First-principles data

BaAuGe3 [I4mm] by MS-B86bl → ΔEf -0.5 eV/atom
ordered LaSe0.5S1.5 [Imm2] by DFT-r2SCAN → ΔEf -2.1 eV/atom
MgO3Sn [Pnma] by SevenNet-l3i5 (machine-learned potential) → ΔEf -2.0 eV/atom
Cu2MoNi [P4mm] by r2SCAN-L → ΔEf 0.1 eV/atom
CdPb3SeTe3 [Amm2] by PET-OMAD-S (machine-learned potential) → ΔEf -0.4 eV/atom
CoSiO3 [Pmma] by DFT-PBEsol (remark: doubtful: it includes the strain energy of another functional's geometry) → ΔEf -1.8 eV/atom
LiSn2Y [I4/mmm] by optB88-vdW (remark: doubtful: it includes the strain energy of another functional's geometry) → ΔEf -0.5 eV/atom
ordered PbSi0.25Ge0.75 [R3m] by DFT (LDA) → ΔEf 0.3 eV/atom
Ga2HgSeTe3 [P1] by optPBE-vdW → ΔEf -0.3 eV/atom
CuMoPt [P-6m2] by DFT-r2SCAN → ΔEf -0.1 eV/atom
Ag2AuHf [I4/mmm] by DFT-HSE06 → ΔEf -0.1 eV/atom
L10 IrTa by RPA@r2SCAN → ΔEf -0.6 eV/atom
Cl2CsILi2 [P21/m] by r2SCAN+D3(BJ)-ATM+SOC (remark: doubtful: it includes the strain energy of another functional's geometry) → ΔEf -2.0 eV/atom
BC3Nb3Ta [Cm] by N12 → ΔEf -0.3 eV/atom
Al4As2BiN [I-4] by DFT-r2SCAN → ΔEf -0.5 eV/atom
Ga3P4Sb [P3m1] by DFT-r2SCAN → ΔEf -0.2 eV/atom
Ge4Pb3 [R-3m] by PET-OMAD-S (machine-learned potential) → ΔEf 0.2 eV/atom
AgMo6Pt [Pm-3] by DFT-PBEsol → ΔEf 0.1 eV/atom
TiWAlC [P-3m1] by r2SCAN+SOC → ΔEf -0.4 eV/atom
SSe3TiW [P3m1] by DFT-PBEsol (remark: doubtful: it includes the strain energy of another functional's geometry) → ΔEf -0.8 eV/atom
Ag2Ga2SSe3 [C2] by optPBE-vdW → ΔEf -0.5 eV/atom
In4NSb3 [Pmm2] by SevenNet-l3i5 (machine-learned potential) → ΔEf 0.1 eV/atom
Ru2Pt [P-62m] by DFT-r2SCAN → ΔEf 0.1 eV/atom
In6N4PAs [P3m1] by DFT-PBEsol → ΔEf 0.1 eV/atom